Calculated properties

When interstitial hydrogen near the Si3N4/Si(111) heterointerface (0.6 Å from interface 1 on the amorphous Si3N4 side, Fermi level at the Si VBM, H2 molecules as reference, 1 N neighbours (q = +1), 1 Si neighbours (q = -1)) is calculated with DFT-r2SCAN (remark: one site in one model; not checked against measurements), the defect formation energy E_f for q = +1 is -0.08 eV and the defect formation energy E_f for q = -1 is 1.47 eV.

When interstitial H in amorphous In-Mg oxide (In:Mg = 5:1) (mean over sites, Fermi level at the conduction band minimum, against ½H2) is calculated with HSE06 (relaxed in HSE06) (remark: a learned potential made the glass; not checked against measurements), the E^f (q = +1) is -1.04 eV and the E_form at charge -1 (only hydride sites included at charge -1) is 1.50 eV.

When C interstitial near the nitrided SiO2–4H-SiC(11-20) interface (0.1 Å into the amorphous SiO2 from interface 2, bonded to 1 H + 1 N + 1 Si at charge +2, bonded to 1 O + 2 Si at charge -2, Fermi level at the VBM of 4H-SiC, against graphite) is calculated with HISS (remark: one site in one model; includes a wider rearrangement of the stack; its rebonding leaves an atom further out short of a bond; not converged with the cell's size; not checked against measurements), the defect formation energy E_f for q = -2 is 11.34 eV.

When CH2* on Si-terminated TaSi2(10-12) precovered by CH3* at 7.9 nm⁻² (surface cell area 1.53 nm²) is calculated with RPBE//rev-vdW-DF2 (remark: the same calculation in rev-vdW-DF2 missed its lab check on clean surfaces; the surface itself rearranges; an adsorbed state may be short-lived; the layer has a lower arrangement that the search missed), the formation energy ΔEf with respect to gaseous CH4 and H2 is 1.34 eV and the adsorption energy relative to that on the clean surface (positive = destabilized) is 0.30 eV.

We ran DFT-r2SCAN on O on As's site near the interface of Al2O3 on As-terminated In0.5Ga0.5As(001) (4.4 Å into the In0.5Ga0.5As from interface 1, the upper As-terminated (001) face of In0.5Ga0.5As against Al2O3, at a site bonded to 2 Ga + 2 In, Fermi level at the VBM of In0.5Ga0.5As, against O2 molecules and grey As) (remark: one site in one model; includes a wider rearrangement of the stack; not checked against measurements) and found that its defect formation energy E_f for q = -1 is -0.20 eV.

We ran optB88-vdW//rev-vdW-DF2 on SiH3SiH2SiH2 adsorbate on RuSi(110) in the CsCl structure, terminated by both Ru and Si, carrying 7.2 preadsorbed Cl per nm² (surface cell area 0.97 nm²) (remark: the same calculation in rev-vdW-DF2 missed its lab check on clean surfaces; the surface itself rearranges; the layer rearranges into a higher form than its reference, and a lower one may exist) and found that its formation energy ΔEf with respect to gaseous SiH4 and H2 is -0.93 eV.

We ran optB88-vdW//rev-vdW-DF2 on SiFI* on Si-terminated HfSi(210) (cell axes b < c < a) (remark: the same calculation in rev-vdW-DF2 missed its lab check) and found that its formation energy w.r.t. HF(g) + SiH4(g) + HI(g) + H2(g) is -3.06 eV.

We ran r2SCAN+rVV10//rev-vdW-DF2 on SiH3/Rh(111) precovered with hfac at a density of 1.3 nm⁻² (1.57 nm² cell, hfac: hexafluoroacetylacetonate) (remark: the same calculation in rev-vdW-DF2 missed its lab check on clean surfaces; the slab's lower magnetic state isn't used) and found that its formation energy ΔEf with respect to gaseous SiH4 and H2 is -2.76 eV.

When the CH3CH2O adsorbate on Ru(0001) precovered with acetylacetonate (acac) at an areal density of 2.5 nm⁻² (1.59 nm² cell, acac: acetylacetonate) is calculated with RPBE//rev-vdW-DF2 (remark: the same calculation in rev-vdW-DF2 missed its lab check on clean surfaces; an adsorbed state may be short-lived), the energy of formation from CH4(g), H2O(g) and H2(g) is 2.29 eV.

When (O2)_i in amorphous In–Ga–Zn–O (In:Ga:Zn = 2:1:2) (average over void-adjacent sites, EF = EC, referenced to gas-phase O2) is calculated with DFT-HSE06 (remark: a learned potential made the glass; not checked against measurements, and a related check on crystals missed; without dispersion), the E^f (q = -2) is 0.24 eV.

When an O vacancy near the interface of amorphous SiO2 on β-Ga2O3(-201) (1.2 Å into the β-Ga2O3 from interface 2, at a site bonded to 3 Ga + 1 Si, Fermi level at the VBM of β-Ga2O3, against O2 molecules) is calculated with DFT-r2SCAN (remark: one site in one model; not converged with the cell's size; not checked against measurements), the defect formation energy E_f for q = +2 is 1.17 eV.

We ran r2SCAN+rVV10//rev-vdW-DF2 on atomic H adsorbed on Si-terminated MnP-type RhSi(011) (axes b < a < c) precovered with 8.8 Cl per nm² (1.58 nm² cell) (remark: the same calculation in rev-vdW-DF2 missed its lab check on clean surfaces) and found that its formation energy relative to H2(g) is -0.46 eV and its adsorption energy relative to that on the clean surface (positive = destabilized) is -0.08 eV.